HSE06 gives Be$_\text{Sn}$ in A15 SnTa$_3$ (1 of 8 replaced) a density of states within about 0.4 eV of the Fermi energy of 0.796 states/eV per atom.
r²SCAN predicts that the ytterbium rhodium silicide YbRh$_2$Si$_2$ (space group I4/mmm) (remark: doubtful) has a density of states within about 0.4 eV of the Fermi energy of 2.165 states/eV per atom.
r2SCAN+rVV10 predicts that B$_\text{i}^{0}$ in intermetallic WCr$_3$ (space group P4/mmm) (supercell of 32 atoms) (remark: doubtful) has a density of states within about 0.4 eV of the Fermi energy of 0.335 states/eV per atom, a spin polarization around the Fermi energy of -28.70 %, a total spin moment per cell of 0.336 μ_B and a largest local magnetic moment (spin contribution) of 2.496 μ_B.
PBEsol predicts that Ga$_\text{Nb}$ in niobium sulfide NbS (space group P3m1) (1 of 18 replaced) has a density of states within about 0.4 eV of the Fermi energy of 0.591 states/eV per atom.
r²SCAN predicts that intermetallic Hf$_5$NbIn$_2$ (space group C2/m) has a density of states within about 0.4 eV of the Fermi energy of 0.817 states/eV per atom.
PBEsol gives V$_\text{Rh}^{0}$ (site 3 of 5) in intermetallic ScZr$_3$Rh$_{12}$ (space group P4/mmm) (supercell of 32 atoms) a density of states within about 0.4 eV of the Fermi energy of 0.928 states/eV per atom.
r2SCAN+SOC predicts that antifluorite IrK$_2$Br$_6$ has a density of states within about 0.4 eV of the Fermi energy of 0.421 states/eV per atom.
r2SCAN+rVV10 gives Os$_\text{Fe}$ in scandium cobalt iron silicide ScCoFeSi$_2$ (space group I$\bar{4}$m2) (1 of 5 replaced) a density of states within about 0.4 eV of the Fermi energy of 0.509 states/eV per atom.
rev-vdW-DF2 gives a neutral Ga vacancy in LaScGa2 (space group Fm-3m) (32-atom cell) a density of states within about 0.4 eV of the Fermi energy of 0.680 states/eV per atom.
rVV10 gives S4VW (space group No. 164) a density of states within about 0.4 eV of the Fermi energy of 0.246 states/eV per atom, a spin polarization around the Fermi energy of -35.58 % and a largest local magnetic moment (spin contribution) of 0.780 μ_B.
r2SCAN+rVV10 gives Mn$_\text{Pd}$ (10-fold site) in palladium sulfide Pd$_5$S$_2$ (space group P$\bar{1}$) (1 of 20 replaced) (remark: doubtful: the average over energy may be far from the value at the Fermi level itself, and can even change the other way) a density of states within about 0.4 eV of the Fermi energy of 0.527 states/eV per atom.
r²SCAN predicts that Y$_\text{i}^{0}$ in intermetallic Y$_8$InSn$_5$ (space group I$\bar{4}$) (supercell of 28 atoms) (remark: doubtful: the average over energy may be far from the value at the Fermi level itself, and can even change the other way) has a density of states within about 0.4 eV of the Fermi energy of 0.515 states/eV per atom.
r2SCAN+D3(BJ) gives S$_\text{i}^{0}$ in TaHfSSe$_3$ (space group P3m1) (supercell of 24 atoms) (remark: doubtful: the average over energy may be far from the value at the Fermi level itself, and can even change the other way) a density of states within about 0.4 eV of the Fermi energy of 0.222 states/eV per atom.
r2SCAN+SOC gives the tantalum aluminum boride Ta$_4$AlB$_{10}$ (space group P6/mmm) a density of states within about 0.4 eV of the Fermi energy of 0.244 states/eV per atom.
vdW-DF2 predicts that Ge$_\text{Ga}$ in intermetallic FeCo$_5$Ga$_2$ (space group I4/mmm) (1 of 8 replaced) has a density of states within about 0.4 eV of the Fermi energy of 0.927 states/eV per atom, a spin polarization around the Fermi energy of -52.76 %, a total spin moment per cell of 35.06 μ_B and a largest local magnetic moment (spin contribution) of 2.658 μ_B.
HSE06+D3(BJ) gives MoReS3Se (space group Pmm2) a density of states within about 0.4 eV of the Fermi energy of 0.381 states/eV per atom.
r²SCAN gives quadruple perovskite Cu$_3$V$_4$YO$_{12}$ a density of states within about 0.4 eV of the Fermi energy of 0.348 states/eV per atom, a spin polarization around the Fermi energy of 98.64 % and a largest local magnetic moment (spin contribution) of 0.924 μ_B.
MS0 gives intermetallic SrAg$_4$In$_8$ (space group C2/m) a density of states within about 0.4 eV of the Fermi energy of 0.314 states/eV per atom.
r²SCAN predicts that intermetallic CaAu$_4$Cd$_2$ (space group I4/mmm) has a density of states within about 0.4 eV of the Fermi energy of 0.293 states/eV per atom.
r2SCAN+rVV10 gives the rhodium nickel selenide RhNi$_3$Se$_8$ (space group P$\bar{3}$m1) a density of states within about 0.4 eV of the Fermi energy of 0.368 states/eV per atom.
r2SCAN+SOC gives V$_\text{Zr}^{0}$ in zirconium niobium molybdenum nitride ZrNb$_2$MoN$_4$ (space group P3m1) (supercell of 32 atoms) a density of states within about 0.4 eV of the Fermi energy of 0.229 states/eV per atom.
r²SCAN gives Sn$_\text{Co}$ (6-fold site) in titanium cobalt germanide Ti$_4$Co$_7$Ge$_6$ (space group Im$\bar{3}$m) (1 of 14 replaced) a density of states within about 0.4 eV of the Fermi energy of 0.589 states/eV per atom, a spin polarization around the Fermi energy of -0.30 % and a largest local magnetic moment (spin contribution) of 1.332 μ_B.
PBEsol gives HfTiN (space group C2/m) a density of states within about 0.4 eV of the Fermi energy of 0.646 states/eV per atom.
PBEsol predicts that Hf$_\text{Au}$ in intermetallic TiAu$_4$ (space group I4/m) (25% Hf doping) has a density of states within about 0.4 eV of the Fermi energy of 0.757 states/eV per atom.